Simulation summary

compound  symmetry  method  result
Ac6MgGe2S14  P3  r²SCAN+rVV10  mean Bader basin volume (Mg) 5.9 Å³; mean Bader basin volume (Ac) 24.0 Å³; mean Bader basin volume (Ge) 12.2 Å³; mean Bader basin volume (S) 29.3 Å³
C13H9F4I2NOS  P21  r²SCAN+rVV10  mean Bader basin volume (F) 15.5 Å³
Na3Sc(BO3)2  P21/c  r2SCAN  mean Bader basin volume (Na) 8.3 Å³; mean Bader basin volume (Sc) 8.2 Å³; mean Bader basin volume (B) 1.6 Å³; mean Bader basin volume (O) 15.9 Å³
intermetallic CaMg4Ag2  Cmmm  r2SCAN  mean Bader basin volume (Ca) 16.2 Å³; mean Bader basin volume (Mg) 14.6 Å³; mean Bader basin volume (Ag) 43.7 Å³
V2Mn2Fe2GeSi  P-4m2  r2SCAN  mean Bader basin volume (V) 9.0 Å³; mean Bader basin volume (Mn) 11.1 Å³; mean Bader basin volume (Fe) 11.6 Å³; mean Bader basin volume (Ge) 13.3 Å³; mean Bader basin volume (Si) 12.3 Å³
Hf3MnPt12  P4/mmm  r2SCAN  mean Bader basin volume (Hf) 11.3 Å³; mean Bader basin volume (Mn) 10.0 Å³; mean Bader basin volume (Pt) 17.4 Å³
Zr4Sn2CN  P-3m1  r2SCAN  mean Bader basin volume (Zr) 14.4 Å³; mean Bader basin volume (Sn) 28.2 Å³; mean Bader basin volume (C) 14.7 Å³; mean Bader basin volume (N) 12.9 Å³
intermetallic LaYPd4Sn2  P-6m2  r2SCAN  mean Bader basin volume (La) 21.5 Å³; mean Bader basin volume (Y) 15.1 Å³; mean Bader basin volume (Pd) 21.5 Å³; mean Bader basin volume (Sn) 23.0 Å³